Computed values

| Crystal | Symmetry | Case | Functional | Remark | Result |
|---|---|---|---|---|---|
| Hf$_2$CN$_4$ | P$\bar{3}$m1 | - | DFT (LDA) | - | m$_h$* (harmonic average over directions) 1.587 m₀ |
| Cu2ZnGeS2Te2 | No. 5 | - | DFT-r2SCAN | - | m$_h$* (harmonic average over directions) 0.278 m₀ |
| Pb$_4$MgS$_3$Se$_2$ | I4mm | - | r2SCAN+rVV10 | - | m$_h$* (harmonic average over directions) 0.278 m₀ |
| AgCd2GaS4 | Pmn21 | -1.2% uniaxial strain along [001] | PBEsol+D3(BJ) | - | m$_h$* (harmonic average over directions) 0.416 m₀ |
| C$_{10}$H$_7$F$_2$N$_3$O | P$\bar{1}$ | - | HSE03 | doubtful | m$_h$* (harmonic average over directions) 2.412 m₀ |
| In$_2$Al$_5$P$_3$As$_4$ | R3m | pressurized to 3 GPa | EV93 | - | m$_h$* (harmonic average over directions) 0.321 m₀ |
| halite (sodium chloride) | - | under biaxial strain of +2.25% in the (110) plane | DFT-PBEsol | - | m$_h$* (harmonic average over directions) 1.319 m₀; strain energy per atom 3.277 meV atom⁻¹; average in-plane normal stress (+ tensile, − compressive) 1.031 GPa |
| Ba2Sc2O5 | P4/mmm | - | HLE16 | doubtful | m$_h$* (harmonic average over directions) 1.560 m₀ |
| Pb2NbN3 | C2/c | - | DFT-r2SCAN | - | m$_h$* (harmonic average over directions) 2.763 m₀ |
| InAl$_2$As$_3$ | Cm | chemically ordered, Cm | HLE16 | - | m$_h$* (harmonic average over directions) 0.228 m₀; median optical transition energy E$_{med}$ 4.583 eV |
| C18H16N2O4 | P-1 | - | r2SCAN+D3(BJ) | doubtful | m$_h$* (harmonic average over directions) 4.333 m₀ |
| Ba$_2$CdZnO$_2$S$_2$ | P3m1 | - | DFT (LDA) | doubtful | m$_h$* (harmonic average over directions) 3.106 m₀ |
| Sc$_2$VAsO$_8$ | I$\bar{4}$ | - | DFT (LDA) | doubtful | m$_h$* (harmonic average over directions) 2.457 m₀ |
| BaSr$_2$Mg$_3$O$_6$ | C2 | - | r2SCAN+rVV10 | - | m$_h$* (harmonic average over directions) 2.902 m₀ |
| SrHOCl | P6$_3$mc | under biaxial strain of +2.25% in the (11$\bar{2}$0) plane | mBJ | doubtful | m$_h$* (harmonic average over directions) 3.073 m₀ |
| Na$_2$ZnF$_4$ | I4/mmm | - | DFT-r2SCAN | - | m$_h$* (harmonic average over directions) 1.204 m₀ |